Computed values

| Crystal | Symmetry | Theory | Result |
|---|---|---|---|
| Mo3Zr3SiC5 | R3m, No. 160 | isotropic Eliashberg theory in r²SCAN | r2SCAN-based critical temperature within the isotropic Migdal–Eliashberg formalism 15.1 K |
| TiO2 | P-31m | HSE06 | net magnetic moment μ 0.00 μ_B/atom |